Calculated properties

* non-crystalline InGaZnO4, Zn atom (neighbours O at 1.89, 1.91, 1.99 and 2.14 Å; nearest metal Zn at 2.83 Å; 2.48 Å from the defect) at an O vacancy (charge +2; the missing O was bonded to 1 In and 2 Zn; nearest metals In at 2.2 Å, Zn at 2.4 Å, Zn at 2.5 Å, Ga at 2.7 Å and Ga at 2.8 Å): r²SCAN ΔSCF (remark: not checked against measurements; a learned potential made the glass; without the cell's charged background, about 0.2 eV higher per unit of positive charge) Zn 2p core-level binding energy shift relative to the Zn average in the defect-free film 0.31 eV